Computed values

bulk GaP (F-43m) in which Cd substitutes for 6.25% of the Ga (N_Cd = 1.5×10²¹ cm⁻³), periodic charge-neutral doping, pristine r2SCAN lattice constants, SOC not included
functional: r2SCAN meta-GGA
remark: not checked against measurements
calculated energy gap of the pure host crystal: 1.848 eV

GaN:Sb (P6_3mc, N_Sb = 6.1×10²⁰ cm⁻³, substitutional on 1.39% of the N sublattice), periodic charge-neutral doping, pristine r2SCAN lattice constants, SOC not included
functional: r2SCAN meta-GGA
remark: not checked against measurements
calculated energy gap of the pure host crystal: 2.326 eV

Ge-doped InAlP2 (P-4m2, 1.4×10²¹ cm⁻³, 12.5% of Al sites substituted), atomically ordered alloy, neutral dopants on a regular lattice, r2SCAN cell of the dopant-free crystal, SOC off
functional: HSE06 on r²SCAN geometries
remark: not checked against measurements
calculated energy gap of the pure host crystal: 2.265 eV

In2O3 (Ia-3) with Ti on 1.56% of the In sites (4.8×10²⁰ cm⁻³), periodic array of neutral dopants, site beside 6 O, at the undoped r2SCAN lattice, site symmetry 2, no spin-orbit coupling
functional: LAK on r²SCAN geometries
remark: not checked against measurements
calculated energy gap of the pure host crystal: 1.917 eV

BP (F-43m) with C on 1.56% of the B sites (6.7×10²⁰ cm⁻³), periodic array of neutral dopants, at the undoped r2SCAN lattice, no spin-orbit coupling
functional: r2SCAN meta-GGA
remark: not checked against measurements
calculated energy gap of the pure host crystal: 1.412 eV

heavily selenium-doped germanium (Fd-3m, 3.12% of sites substituted, 1.4×10²¹ cm⁻³), periodic dopants in charge state q = 0, undoped lattice parameters from r2SCAN, w/o SOC, CB edge taken as Ec(L)
functional: r2SCAN meta-GGA
remark: not checked against measurements; the band edge that is followed isn't the host's outermost in this method
calculated energy gap of the pure host crystal: 0.448 eV

AlAs (F-43m) with Si replacing 3.12% of the As atoms (6.8×10²⁰ cm⁻³), periodic charge-neutral doping, pristine r2SCAN lattice constants, SOC not included
functional: TASK on r²SCAN geometries
remark: not checked against measurements
calculated energy gap of the pure host crystal: 2.451 eV

R3m-phase InGaZnO4 doped on the Zn site at La/(La + Zn) = 11.1 at.% (1.4×10²¹ La atoms/cm³), crystalline, Ga and Zn in distinct layers, ordered neutral dopants, lattice constants fixed at pristine r2SCAN values, SOC neglected
functional: TASK on r²SCAN geometries
remark: not checked against measurements
calculated energy gap of the pure host crystal: 2.672 eV

cubic SrTiO3 (Pm-3m) with Ce on 3.7% of the Ti sites (6.2×10²⁰ cm⁻³), periodic array of neutral dopants, at the undoped r2SCAN lattice, no spin-orbit coupling
functional: r2SCAN meta-GGA
remark: not checked against measurements
calculated energy gap of the pure host crystal: 2.279 eV

Ge:O (Fd-3m, [O] = 6.8×10²⁰ cm⁻³, 1.56% of Ge sites), periodic array of neutral dopants, at the undoped r2SCAN lattice, site symmetry mm2, no spin-orbit coupling, conduction band edge taken at L
functional: HSE06 on r²SCAN geometries
remark: not checked against measurements; the band edge that is followed isn't the host's outermost in this method
calculated energy gap of the pure host crystal: 0.734 eV

Ta-doped 2H-MoTe2 (P63/mmc) with 4.17% of Mo sites substituted (5.4×10²⁰ cm⁻³), bulk layered material, ordered neutral dopants, lattice constants fixed at pristine r2SCAN+rVV10 values, SOC neglected
functional: r²SCAN on r²SCAN+rVV10 geometries
remark: not checked against measurements
calculated energy gap of the pure host crystal: 0.878 eV

Sn-doped Si3Ge (P-4m2, 1.04% of Si sites substituted, 3.8×10²⁰ cm⁻³), ordered alloy, neutral dopant supercell, mm2 site bonded to 2 Si and 2 Ge, cell not relaxed after doping (undoped r2SCAN lattice), no spin-orbit
functional: r2SCAN meta-GGA
remark: not checked against measurements
calculated energy gap of the pure host crystal: 0.553 eV